First-principles data

Crystal	Space group	Case	Functional	Result	measured
MnPtO3	R-3	-	r2SCAN+U	maximum atomic magnetic moment μ_max 4.09 Bohr magnetons; net magnetization 0.00 T; energy of the lowest non-ferromagnetic order relative to the ferromagnetic state -20 meV per magnetic atom	-
tetragonal Cd₄BeTe₅	I4̄m2, no. 119	-	r2SCAN+rVV10	magnetization M 0.00 μ_B/atom	-
Mn2FeCo2	I4/mmm	-	DFT-r2SCAN	theoretical density 7.82 g/cm3; ΔE vs. competing phases 19 meV per atom; crystal binding energy relative to isolated atoms 4.32 eV atom⁻¹; N(EF) 0.18 per eV per atom	-
ScHfAu4	P4/mmm	-	Meep, on r2SCAN	WGP extinction ratio at 248 nm 39.0 dB; wire-grid polarizer transmittance at 248 nm 42 %	-
tetragonal zirconium silicon selenide	P4/nmm, no. 129	-	DFT-r2SCAN	theoretical density 5.86 g/cm3; ΔE vs. competing phases -87 meV per atom; crystal binding energy relative to isolated atoms 5.50 eV atom⁻¹; N(EF) 0.09 per eV per atom	density = 5.98 g/cm³ (tetragonal, X-ray density)
tetragonal tetraarsenic tetrasulfide	I4̄2m, no. 121	-	DD-r2SCANH with spin-orbit coupling	excess of the smallest direct bandgap over the fundamental bandgap at the DD-r2SCANH level 0.42 eV	-
orthorhombic sodium selenate	Fddd, no. 70	gap: G0W0	the Bethe-Salpeter equation (on r2SCAN's bands)	S1 exciton binding energy (BSE) 2.047 eV; splitting between the lowest singlet and the lowest bright exciton 1440 meV; energy difference ΔE between the first non-dark singlet state and the lowest singlet state 232 meV; exciton singlet–triplet splitting 533.3 meV	-
orthorhombic VFe₉Co₂Si₄	Cmmm, no. 65	-	DFT-r2SCAN	E_form -0.28 eV atom⁻¹	-
orthorhombic Ca₃Co₂O₇	Cmc2₁, no. 36	-	DFT-r2SCAN	bulk modulus 158 GPa	-
ZnBe2S3	Cc	temperature: 300	Boltzmann equation in PET-MAD, on a structure that the potential relaxed and DFT didn't	average lattice thermal conductivity at 300 K from the Boltzmann transport equation with a machine-learned potential 20.13 W/(m K); κph at 300 K along the most thermally conductive direction, from the BTE using a machine learning potential (MLP) 22.43 W/(m K); smallest principal value of the MLIP-based BTE lattice thermal conductivity tensor at 300 K 17.74 W/(m K); lattice thermal conductivity anisotropy ratio κ_max/κ_min at 300 K (BTE, machine-learned potential) 1.26; average lattice thermal conductivity without isotope scattering at 300 K from the Boltzmann transport equation with a machine-learned interatomic potential 21.17 W/(m K); average phonon broadening relative to mode frequency at 300 K from the BTE with a machine-learning force field 0.57 %	-
orthorhombic ordered FeSe₁.₅S₀.₅(120) slab	Pmn2₁, no. 31	spin-unpolarized	r2SCAN+rVV10	surface energy 1.06 J/m2	-
cubic LiIr₂As	Fm3̄m, no. 225	-	DFT-r2SCAN	r2SCAN electron-phonon resistivity at 300 K in the lowest-resistivity direction 21.71 μΩ cm; resistivity anisotropy ρ_max/ρ_min (r2SCAN) 1.00; phonon-limited resistivity at 77 K from the Ziman formula (r2SCAN) 3.82 μΩ cm; r2SCAN relative temperature coefficient of the electron-phonon resistivity, d(ln ρ)/dT, at 300 K 0.358 % per K; Drude momentum relaxation time at T = 300 K calculated with r²SCAN 29.2 fs; r2SCAN plasma frequency 2.78 eV	-
trigonal PtAl₃O₆H₂	P3̄m1, no. 164	-	DFT-r2SCAN	volume per atom 8.5 Å3/atom	-
orthorhombic SrCuP₃	P2₁2₁2₁, no. 19	-	DFT-r2SCAN	bulk modulus 67 GPa	-
trigonal bismuth tellurobromide	P3m1, no. 156	-	HSE06 with spin-orbit coupling	computed bandgap 0.62 eV	band gap = 0.54 eV
orthorhombic NaMg₂AlSe₄	Pmn2₁, no. 31	-	r2SCAN, of the electrons alone, at long wavelengths	birefringence Δn 0.023; optical index n 2.046	-
HoCoSn	Pnma	(101) surface	DFT-r2SCAN	surface energy 1.10 J/m2	-
cubic LaY₃Sb₄	Pm3̄m, no. 221	-	DFT-r2SCAN	E_form -1.40 eV atom⁻¹	-
rhombohedral Mg₄GeS₅	R3̄m, no. 166	-	DFT-HSE06	computed minimum vertical gap between the valence and conduction bands 2.65 eV	-
monoclinic NbVTe₂Cl₆O₂F₈	Pm, no. 6	-	DFT-r2SCAN	G 8 GPa; tensile modulus 22 GPa	-
2H-WS2	P63/mmc	temperature: 300, mass of: S, mass: 127.6	Boltzmann equation in r2SCAN+rVV10, with S's mass set to 127.6	relative coherence contribution to the lattice thermal conductivity at 300 K (BTE, r2SCAN, one element's mass changed) 0.07 %; Γ_4ph/Γ_total of heat-carrying phonons at 300 K (r2SCAN, BTE, mass of one element changed) 2.6 %; phonon MFP at 50% κL accumulation at 300 K from the r2SCAN BTE with the atomic mass of one element modified 151.9 nm; lattice thermal conductivity along the a axis at 300 K from the Boltzmann transport equation in r2SCAN with the atomic mass of one element changed 62.62 W/(m K); κL along b at 300 K (r2SCAN, phonon BTE, modified mass for one element) 62.62 W/(m K); r²SCAN Boltzmann transport lattice thermal conductivity κ_lat along c at 300 K with an artificial mass for one element 2.97 W/(m K)	-
tetragonal BiSn₂O₆	P4₂/mnm, no. 136	-	DFT-r2SCAN	root-mean-square Fermi speed ⟨v_F²⟩^(1/2) 3.21 10⁵ m/s; plasma frequency along the a axis 2.54 eV; plasma frequency along the b axis 2.54 eV; ωp (E ∥ c) 1.12 eV	-
tetragonal Li₂CuTaSe₄	P4̄2m, no. 111	-	DFT-HSE06	volume per atom 28.3 Å3/atom	-
LiCaZn3Al4	P4/mmm	(113) surface	DFT-PBEsol	surface energy 0.97 J/m2	-
Ni3PdSi4	Pm	-	DFT-r2SCAN	magnetization M 0.00 μ_B/atom	-
Zr3N4	Fd-3m	temperature: 300	DFT-r2SCAN	r2SCAN Boltzmann-transport lattice thermal conductivity κl along the best-conducting direction at 300 K 9.09 W/(m K); mean κ_lat at 300 K with no phonon–isotope scattering (r2SCAN phonon BTE) 9.18 W/(m K); proportion of the scattering of heat-conducting phonons due to four-phonon processes at 300 K with the r²SCAN meta-GGA 7 %; thermal-conductivity-weighted median phonon mean free path at 300 K from r2SCAN BTE calculations 68.4 nm; BTE-calculated LTC along the a axis at 300 K using r2SCAN 9.09 W/(m K); lattice thermal conductivity along the b axis at 300 K (BTE, r2SCAN) 9.09 W/(m K)	-
orthorhombic Zr₃WN₆	Cmc2₁, no. 36	-	DFT-HSE06	computed bandgap 2.60 eV	-
rhombohedral (SOF₃)(BF₄)	R3m, no. 160	(112̄0)-oriented surface	r2SCAN+rVV10	ionization potential (IP) 8.93 eV	-
VWO4	P2/c	-	HSEsol	computed minimum vertical gap between the valence and conduction bands 1.48 eV; theoretical density 7.64 g/cm3; ΔE vs. competing phases 66 meV per atom	-
cubic ZrIrP	F4̄3m, no. 216	temperature: 300	Boltzmann equation in PET-MAD, on a structure that the potential relaxed and DFT didn't	κC/(κP + κC) at 300 K (phonon BTE, ML potential) 1.24 %; 4-phonon scattering normalised by total scattering for heat-transporting modes at 300 K (phonon Boltzmann equation, MLFF) 5.1 %; MFP below which phonons contribute 50% of κ_lat at 300 K (ML potential, BTE) 56.5 nm; lattice thermal conductivity along the a axis at 300 K from the Boltzmann transport equation with a machine learning interatomic potential 6.80 W/(m K); lattice thermal conductivity along the b axis at 300 K from the Boltzmann transport equation with a machine-learning potential 6.80 W/(m K); κL along c at 300 K (MLIP-BTE) 6.80 W/(m K)	-
monoclinic AlNbO4	C2/m	-	DFT-r2SCAN	computed bandgap 4.02 eV	-
orthorhombic LiBiO₂(010) slab	Pmn2₁, no. 31	-	DFT-r2SCAN	surface energy 0.07 J/m2	-